Computed values

Q: What does r2SCAN+D4 give for ZrIBr in R3m (remark: the crystal is unstable)?
A: The energy to give off solid I is 1.36 eV per I atom.